DFT results

Ga2Al3Bi5 (space group I-4m2)
functional: vdW-DF3-opt1
average volume per atom: 32.3 A^3/atom

TlGe2Sb (space group I-42d)
functional: hybrid DFT (HSE06)
electronic DOS in a window of about ±0.2 eV centered on the Fermi energy: 0.039 states/eV per atom

GaBNAs (space group P-6m2), at 1 GPa
functional: PBEsol+D3(BJ)
remark: doubtful: it relaxed to a cell whose proportions differ from the given one's by over 8%
average volume per atom: 14.6 A^3/atom

KBa2ReO6 (space group Fm-3m)
functional: MACE-MPA-0+D3(BJ) (machine-learned potential)
remark: doubtful: the cell is unstable against strain in DFT
elastic tensor component C11: 176.1 GPa
elastic tensor component C12: 33.61 GPa
elastic tensor component C44: -0.26 GPa